Simulation summary

Within a mean-field microkinetic model on rev-vdW-DF2 (worse than guessing on published processes), the (EtCp)Ir(CHD)/H2O thermal ALD process for Ir on Ir(111) (doses: 10 Pa for 2 s then 100 Pa for 10 s, with 5 s purges, chd: 1,3-cyclohexadiene) (remark: this model missed its lab check; the model has no sink for the precursor's carbon, so any that stays limits growth; no growth of Ir, with solid C favoured; that may be false, as this functional puts deposition too far uphill) is found to have a net Ir growth per cycle (100 °C) of 0.00 atoms/nm², a net Ir growth per cycle (200 °C) of 0.00 atoms/nm² and a net Ir growth per cycle (300 °C) of 0.10 atoms/nm².